{"formula": "Sr6HfO8", "sg": "Fm-3m", "case": "at 600 K", "xc": "r2SCAN", "cubic-to-harmonic force ratio in percent at classical thermal displacements": 23, "percentage share of four-phonon interactions in the scattering of heat-conducting phonons": 10, "percentage contribution of tunneling to thermal conductivity": 18}
{"formula": "orthorhombic calcium scandate", "sg": "Cmcm", "xc": "r2SCAN", "wavenumber of the most intense infrared band [1/cm]": 293, "absolute infrared intensity of the most intense band [km/mol]": 2307, "sum of IR intensities [km/mol]": 7145, "wavenumber of the highest-lying longitudinal polar phonon [1/cm]": 714}